* monoclinic HfO2 in P21/c, vanadium (V, which isn't a vacancy) on Hf's site, charge -2, spin 3/2, about C1 symmetry, nucleus: Hf with 7 O at 2.01 to 2.27 Å, 3.11 Å from the atom with the most spin: r²SCAN on HSE06 geometries (remark: hardly checked against measurements for such a metal; the isotropic part lacks core polarization) A_iso(¹⁷⁷Hf) 3.38 MHz, ¹⁷⁷Hf anisotropic hyperfine parameter b (A∥ = a + 2b) 0.11 MHz